Computed values

CN4Ti5 in C2/m, #12 | PBEsol | lattice constant a 9.905 Å | lattice constant b 2.984 Å | lattice constant c 7.315 Å
BrCl2Na3 in P-6m2, #187 | MACE-MPA-0 (machine-learned potential) | lowest optical phonon at the zone centre (negative if imaginary) 49.27 cm⁻¹
GeSi2 in Imm2, #44, (010) slab, 5.9 Å layer with hydrogen surface passivation | HSE06@PBE | electron affinity 3.06 eV
AgBiBr2Cs2I4 in I4/mmm, #139 | PBE+D3(BJ) | hole mass (harmonic mean over directions) 0.357 m_e | highest zone-centre vibration of the computed cell 154.5 cm⁻¹
Ge in P43212, In substituting for Ge (site 2 of 2), 1 in 24 | GFN1-xTB (tight binding) | calculated widest gap near the Fermi level 0.253 eV | calculated gap between filled and empty levels 0.000 eV
ordered Mg0.6Zn0.4O in C2/m, #12 | SevenNet-0 (machine-learned potential) | bulk modulus 156 GPa
GaIn2N4Sc in R-3m, #166 | r2SCAN | calculated band gap 1.74 eV
NbReSi4 in C2/m, #12 | PBE | lattice constant a 8.561 Å | lattice constant b 3.230 Å | lattice constant c 6.507 Å | density 7.806 g/cm³ | mean distance to the nearest neighbour 2.633 Å | β of the conventional cell 112.2 °
B4IrMn in Pmm2, #25, (110) slab, film 9.7 angstroms in thickness | PBEsol (remark: doubtful) | density of states within about 0.2 eV of the Fermi level 0.400 states/eV per atom
In3O6Sc in Pc, #7 | PBE | mean electron effective mass 0.25 m_e
In2N5Sc2Y in Immm, #71 | PBEsol (remark: without LO-TO splitting) | highest zone-center phonon frequency 606 cm-1
Hf2S2SeTe in P3m1, #156, lutetium at the hafnium position (6-fold site), site fraction 1/8 | r2SCAN (remark: doubtful: it includes the strain energy of another functional's geometry) | substitution energy -0.23 eV